bare W(110), F atom (in F5Mo; bonded to Mo, and to W of the surface; one of 4 alike) of the adsorbed product of the step MoF6 → MoF5* + F*, coverage 0.88 per nm² | r2SCAN+rVV10 (remark: the product may have lower forms) | bond length F-Mo 2.04 Å | bond length F-W (to the surface) 2.12 Å | height above the adsorbate-free surface's top heavy atom 2.1 Å
amorphous indium gallium zinc oxide with an atomic ratio of In:Ga:Zn = 4:2:3, In atom (bonded to 6 O; 3.71 Å from the defect) at an O vacancy holding one H (charge -1; as H on metal; the missing O was bonded to 3 In and 1 Zn; nearest metals In at 1.9 Å, In at 2.2 Å, In at 2.2 Å, In at 2.4 Å and Zn at 2.9 Å) | r²SCAN (remark: not checked against measurements; a learned potential made the glass; it may ionize in a larger cell; metals trap two of the electrons, and in HSE06 such forms are almost never as stable as charge +1; without the cell's charged background, about 0.2 eV higher per unit of positive charge; with the core hole its sign may differ) | initial-state In 1s binding-energy shift (relative to its element's mean in the defect-free film) -0.35 eV | initial-state In 1s binding-energy shift (relative to the same atom without the defect) 0.00 eV
reaction Cu(dmap)2* → Cu(CH3N(CH3)CH2C(CH3)O)(dmap)* + H* on Al-terminated θ-CuAl2(001) precovered with 15.9 Al per nm², 1.83 nm² cell, dmap: 1-dimethylamino-2-propoxide | harmonic transition-state theory on r2SCAN+rVV10//rev-vdW-DF2 (remark: the same calculation in rev-vdW-DF2 missed its lab check on clean surfaces' barriers; an adsorbed state may be short-lived; may be too fast, as any rise to the separated fragments isn't counted) | log10 of the forward rate constant in s⁻¹ (200 °C) -2.7 | log10 of the forward rate constant in s⁻¹ (300 °C) 0.0 | log10 of the forward rate constant in s⁻¹ (400 °C) 2.0
amorphous form of InGaZnO4, O atom (bonded to 2 In, 1 Ga and 1 Zn at 1.89 to 2.29 Å), defect-free, melt-quenched sample 7 | r2SCAN with semicore states (remark: such values missed their lab check; a learned potential made the glass) | quadrupole coupling C_Q of ¹⁷O 2.89 MHz
amorphous form of Ga2O3, O atom (bonded to 3 Ga; 2.67 Å from the defect) (the higher in coupling of 2 such) at an O vacancy holding two H (charge 0; as two H on metals; the missing O was bonded to 3 Ga; nearest metals Ga at 1.8 Å, Ga at 1.8 Å, Ga at 2.5 Å, Ga at 3.1 Å and Ga at 3.5 Å) | r²SCAN (remark: such values missed their lab check; a learned potential made the glass) | quadrupole coupling C_Q of ¹⁷O 5.73 MHz | field-gradient asymmetry η 0.43
a 2-atom Ag cluster on TiN(111), with a full layer of O in the places of the next N, unreacted with the surface | GGA-PBEsol (remark: the same calculation in r2SCAN+rVV10 missed its lab check; an idealized termination) | energy of the heaped or upright form less the flat-lying form 0.03 eV
the gas-phase dissociative electron attachment e⁻ + Al(SiMe3)Cl → AlCl⁻ + SiMe3 | CCSD(T)//ωB97X-D3(BJ) (remark: not checked against measurements) | thermochemical threshold energy at 0 K 0.91 eV
elemental silver, substitutional Mo (Mo_Ag) | r²SCAN (remark: the same calculation in PBEsol missed its lab check) | relaxation volume 1.7 Å³ | slope of the formation energy with tensile biaxial strain in the (111) plane -12 meV/% | slope of the formation energy with tensile strain under uniaxial stress along [100] -2 meV/%